Computed values

ordered Mg0.5Zn0.5Pt (space group P4/mmm, no. 123) | LDA (remark: doubtful) | avg. Fermi velocity v_F: 8.382 10⁵ m/s
Mg2Sc6C (space group Fm-3m, no. 225) | LDA | lowest zone-center optical phonon frequency (negative if imaginary): 43.38 1/cm
MgLaY (space group I4mm) | r²SCAN (remark: without LO-TO splitting) | top zone-centre optical mode: 220 1/cm
InAl2N3 (space group Imm2), +3.6% biaxial strain in the (001) plane | PET-MAD-S 1.6 (machine-learned potential) | total energy per atom referenced to zero strain: 21.95 meV per atom | ⟨σ_∥⟩ (tension positive): 7.856 GPa